formula & symmetry & functional & result \\
\hline
orthorhombic Mg2VN3 & Cmc21 & r2SCAN & density 3.27 g/cm³; energy above competing phases -120 meV/atom; cohesive energy 4.90 eV/atom \\
orthorhombic Zn2VN3 & Cmc21 & DD-r2SCANH with spin-orbit coupling & excess of the least direct gap over the band gap by DD-r2SCANH 0.17 eV \\
rhombohedral TlLaSe2 & R-3m & r2SCAN+rVV10 & net magnetic moment 0.0 μB per atom \\
rhombohedral Ba2SbI & R-3m & r2SCAN+rVV10 & shear modulus 13.6 GPa; Young's modulus 34 GPa \\